Simulation summary

* K9Fe2S7 [No. 198]: r2SCAN+rVV10 shifted to the HSE06 gap refractive index n (λ → ∞) 1.87, optical permittivity ε_opt 3.50, refractive index at 589 nm 1.94, Abbe number (νd) 15, direct absorption edge (α = 1 μm⁻¹) 3.07 eV, calculated offset of the absorption onset above the band gap 0.15 eV
* Sc2MoMn [No. 99]: r2SCAN plasma energy 2.74 eV, rms band velocity at the Fermi level 2.40 ×10⁵ m/s, resistivity–mean free path product (ρλ) 16.8 ×10⁻¹⁶ Ω m², minimum unscreened plasma frequency 1.71 eV, ħω_p (max) 3.14 eV, best-axis ρλ 12.9 ×10⁻¹⁶ Ω m²
* ScMgGaAl [Pmmm]: r2SCAN elastic modulus c11 154 GPa, elastic modulus c12 48.1 GPa, elastic modulus c13 41.6 GPa, elastic modulus c22 148 GPa, elastic modulus c23 22.7 GPa, elastic modulus c33 150 GPa
* Mg2CdO2(SO4) [P-1]: r2SCAN shifted to the HSE06 gap refractive index n (λ → ∞) 1.70, optical permittivity ε_opt 2.89, refractive index at 589 nm 1.72, long-wavelength birefringence 0.058, birefringence value (Δn) at λ = 589 nm 0.065, Abbe number (νd) 50
* LaYNi10 [No. 47]: r2SCAN calculated VBM–CBM gap 0.00 eV
* Y6C2OS3 [No. 12]: r2SCAN density of states at the Fermi energy 0.26 per eV per atom
* VMnRuPt [No. 47]: r2SCAN plasma energy 4.74 eV, rms band velocity at the Fermi level 3.39 ×10⁵ m/s, resistivity–mean free path product (ρλ) 8.25 ×10⁻¹⁶ Ω m², minimum unscreened plasma frequency 4.50 eV, ħω_p (max) 4.90 eV, best-axis ρλ 8.02 ×10⁻¹⁶ Ω m²
* Gd4CoCd [No. 216]: r2SCAN elastic modulus c11 80.1 GPa, elastic modulus c12 34.8 GPa, elastic modulus c44 24.8 GPa